- tetragonal La₂CaAs₂ in #127: r²SCAN+rVV10 volume per atom 27.6 Å^3/atom